First-principles data

Task: estimate the r²SCAN result for LaCuZnAsP (#156).
Answer: volume per atom 20.2 Å³ per atom